{"compound": "Ga2AlIn5N8", "space_group": "No. 8", "method": "r2SCAN+rVV10", "In5Al3N8–In5Ga3N8 mixing energy (Cm endmembers as reference) [meV per atom]": 1.611}